Simulation summary

HISS gives TaNbS4 (I41md) (remark: doubtful: the cells may differ in a second way, such as a distortion that only some of them made, so their differences needn't come from the stated change) an average volume per atom of 20.4 A^3/atom.